DFT results

HSE predicts that Tl4(CO3)F2 [Cm, No. 8] has a theoretical energy band gap of 3.05 eV.
r²SCAN predicts that Cs2InAlH6 [Cmcm, No. 63] has a theoretical energy band gap of 1.11 eV.
HSE gives KNa2Cu3Te3 [P4/nmm, No. 129] a theoretical energy band gap of 1.72 eV.
DD-r2SCANH with spin-orbit coupling predicts that Li4Pt5O12 [P-1, No. 2] has a theoretical energy band gap of 3.03 eV.